r²SCAN predicts that Rh2Pd3 (I4/mmm) (remark: doubtful: the cells may be in different spin or electronic states, so their differences needn't come from the stated change) has a DOS near E<sub>F</sub> (about ±0.2 eV) of 1.757 states/eV per atom.

SCAN gives Sn5Ge2Si3 (Imm2) (-0.8% biaxial strain in the (100) plane) a DOS near E<sub>F</sub> (about ±0.2 eV) of 0.091 states/eV per atom.

GGA-PBEsol gives Ti<sub>4</sub>ZnCoN<sub>2</sub> (Amm2, No. 38) ((010) plane strained biaxially by -2.4%) a DOS near E<sub>F</sub> (about ±0.2 eV) of 0.576 states/eV per atom, an E<sub>strained</sub> − E<sub>unstrained</sub> of 19.09 meV/atom and a direction-averaged in-plane stress σ<sub>ip</sub> (positive for tension) of -11.20 GPa.

MS1 gives W<sub>4</sub>NiGaC<sub>2</sub> (P-6m2, No. 187) (remark: doubtful: the average over energy may be far from the value at the Fermi level itself, and can even change the other way) a DOS near E<sub>F</sub> (about ±0.2 eV) of 0.631 states/eV per atom.

HSE predicts that Ir<sub>2</sub>RhAl<sub>3</sub> (Cmmm, No. 65) ((001) plane strained biaxially by -1%) (remark: doubtful: the average over energy may be far from the value at the Fermi level itself, and can even change the other way) has a DOS near E<sub>F</sub> (about ±0.2 eV) of 0.146 states/eV per atom.

GGA-PBEsol gives AgCu<sub>2</sub>Al<sub>4</sub> (I4/mmm, No. 139) a DOS near E<sub>F</sub> (about ±0.2 eV) of 0.309 states/eV per atom.

r²SCAN+SOC predicts that CSi<sub>3</sub> (P-6m2, No. 187) has a DOS near E<sub>F</sub> (about ±0.2 eV) of 0.132 states/eV per atom.

r²SCAN+rVV10 predicts that ordered Nb<sub>0.5</sub>Ta<sub>0.5</sub>Mo<sub>2</sub> (Cmmm, No. 65) (shear strain of +3% between the [100] and [001] directions) has a DOS near E<sub>F</sub> (about ±0.2 eV) of 0.410 states/eV per atom, an E<sub>strained</sub> − E<sub>unstrained</sub> of 7.247 meV/atom and a τ of 4.658 GPa.

HSE predicts that LaMo<sub>2</sub>Si<sub>2</sub>C (P4/mmm, No. 123) (+2.4% axial strain along [110] at fixed cross-section) has a DOS near E<sub>F</sub> (about ±0.2 eV) of 0.328 states/eV per atom, an E<sub>strained</sub> − E<sub>unstrained</sub> of 9.489 meV/atom and a longitudinal stress in uniaxial tension (+) or compression (−) of 7.439 GPa.

OFR2 predicts that La3P2Te (Immm) has a DOS near E<sub>F</sub> (about ±0.2 eV) of 0.326 states/eV per atom.

GGA-PBEsol gives Ag<sub>2</sub>In (Cmcm, No. 63) (+1.5% biaxial (001) strain at constant perpendicular cell length) a DOS near E<sub>F</sub> (about ±0.2 eV) of 0.272 states/eV per atom, an E<sub>strained</sub> − E<sub>unstrained</sub> of 4.921 meV/atom and a direction-averaged in-plane stress σ<sub>ip</sub> (positive for tension) of 2.713 GPa.

GGA-PBEsol predicts that SnHg3STe3 (Pmm2) has a DOS near E<sub>F</sub> (about ±0.2 eV) of 0.310 states/eV per atom.

SG4 gives CaIrSn<sub>3</sub> (I4mm, No. 107) a DOS near E<sub>F</sub> (about ±0.2 eV) of 0.366 states/eV per atom.

HSEsol+SOC gives TaMoRuPt (Ama2) a DOS near E<sub>F</sub> (about ±0.2 eV) of 0.606 states/eV per atom.

r²SCAN+SOC gives YPdCu<sub>4</sub> (R3m, No. 160) (lattice parameters set to YPdAu<sub>4</sub> values) a DOS near E<sub>F</sub> (about ±0.2 eV) of 0.503 states/eV per atom.

r²SCAN+SOC predicts that Au<sub>2</sub>SnCuIn<sub>2</sub> (P-4m2, No. 115) has a DOS near E<sub>F</sub> (about ±0.2 eV) of 0.360 states/eV per atom.

BLYP gives TiAgB (Cmcm, No. 63) a DOS near E<sub>F</sub> (about ±0.2 eV) of 0.435 states/eV per atom.

vdW-DF3-opt2 gives La<sub>3</sub>As<sub>2</sub>P (P-3m1, No. 164) a DOS near E<sub>F</sub> (about ±0.2 eV) of 0.102 states/eV per atom.

DFT-LDA predicts that AgAuCuSbTe<sub>4</sub> (P222, No. 16) (lattice parameters set to AgAuCuVTe<sub>4</sub> values) has a DOS near E<sub>F</sub> (about ±0.2 eV) of 0.795 states/eV per atom.

MS1 predicts that Si<sub>4</sub>C<sub>3</sub>Ge (P-43m, No. 215) (under 6 GPa pressure) has a DOS near E<sub>F</sub> (about ±0.2 eV) of 0.131 states/eV per atom.

DFT-LDA gives Hf<sub>2</sub>CrN (Immm, No. 71) a DOS near E<sub>F</sub> (about ±0.2 eV) of 0.822 states/eV per atom, an average band velocity magnitude at E<sub>F</sub> of 2.439 10⁵ m/s and a maximum local spin moment of 0.000 μB.

rMS-RPBEl predicts that MgCu<sub>3</sub>In<sub>2</sub> (P-3m1, No. 164) has a DOS near E<sub>F</sub> (about ±0.2 eV) of 0.276 states/eV per atom.

r²SCAN+SOC predicts that VRh (P2/m, No. 10) ((001) plane strained biaxially by +2%) has a DOS near E<sub>F</sub> (about ±0.2 eV) of 0.730 states/eV per atom, an E<sub>strained</sub> − E<sub>unstrained</sub> of 13.74 meV/atom and a direction-averaged in-plane stress σ<sub>ip</sub> (positive for tension) of 7.695 GPa.

r²SCAN gives ZrSi2 (Cmcm) a DOS near E<sub>F</sub> (about ±0.2 eV) of 0.222 states/eV per atom, an isotropically averaged Drude plasma energy of 3.753 eV and a product of resistivity and electron mean free path, averaged over directions of 23.80 10⁻¹⁶ Ω m².